{"formula": "Zr4NiPd11", "sg": "Amm2", "xc": "DFT (r2SCAN)", "calculated band gap [eV]": 0.00}
{"formula": "LaCuTe2", "sg": "R-3m", "xc": "r²SCAN+rVV10", "calculated band gap [eV]": 1.64}
{"formula": "Pd4Sb", "sg": "R-3m", "xc": "DFT (r2SCAN)", "calculated band gap [eV]": 0.00}
{"formula": "CsNbSe2", "sg": "P63/mmc", "xc": "r²SCAN+rVV10", "calculated band gap [eV]": 0.12}
{"formula": "BiTa7V7ReO40", "sg": "Cm", "xc": "r²SCANh", "calculated band gap [eV]": 3.36}
{"formula": "Lu2Y2C3", "sg": "I213", "xc": "r²SCAN+rVV10", "calculated band gap [eV]": 0.76}
{"formula": "InGaAl2Sb4", "sg": "I-42m", "xc": "HSE06+D3", "calculated band gap [eV]": 1.33}
{"formula": "kesterite Cu2ZnSiTe4", "xc": "hybrid DFT (HSE06)", "calculated band gap [eV]": 1.27, "experiment": "Cu2ZnSiTe4 (stannite, I-42m): band gap 1.47 eV (300 K, direct)"}
{"formula": "Ac2MgO4", "sg": "I4/mmm", "xc": "hybrid DFT (HSE06)", "calculated band gap [eV]": 3.51}
{"formula": "Ta3CuGe2C", "sg": "Fd-3m", "xc": "DFT (r2SCAN)", "calculated band gap [eV]": 0.00}
{"formula": "NiCoCrNbO6", "sg": "Pna21", "xc": "r²SCAN+rVV10", "calculated band gap [eV]": 1.44}
{"formula": "LaBN2", "sg": "P-1", "xc": "hybrid DFT (HSE06)", "calculated band gap [eV]": 3.25}